{"compound": "a-SiO₂ slab with 4.1 surface OH per nm²", "system": "tetrakis(dimethylamido)hafnium adsorbed on a full inhibitor layer of trimethoxy(propyl)silane (bound by Si(nPr)(OMe)3 + H* → SiC5H13O2* + CH4O; 2.8 per nm²), less one molecule per cell,, 1.45 nm² of surface per supercell", "method": "transition-state theory on optB88-vdW//r2SCAN+rVV10", "remark": "not checked against measurements; one patch of a glass that a learned potential made; the slab has a lower form; with estimated vibrations", "activation energy for molecular desorption from the Arrhenius equation at 250 °C [eV]": 1.13, "log10 k_des (k_des in s⁻¹) for desorption of the intact molecule at 150 °C": 5.6, "log10 k_des (k_des in s⁻¹) for desorption of the intact molecule at 250 °C": 8.2, "log10 k_des (k_des in s⁻¹) for desorption of the intact molecule at 350 °C": 10.0}
{"compound": "reduced-density amorphous InGaZnO₄ (ρ = 5.24 g cm⁻³)", "system": "O atom (bonded to 1 In and 3 Zn; to 1 In and 2 Zn without the defect; 3.33 Å from the defect) at an O vacancy holding two H (charge +2; as one H on metal and a hydroxyl; the missing O was bonded to 2 In and 2 Zn; nearest metals Zn at 1.9 Å, Zn at 2.0 Å, In at 2.3 Å, In at 2.7 Å and Ga at 3.5 Å)", "method": "r2SCAN", "remark": "such values missed their lab check; a learned potential made the glass", "¹⁷O quadrupole coupling constant (C_Q) [MHz]": 2.12, "EFG asymmetry parameter η": 0.74}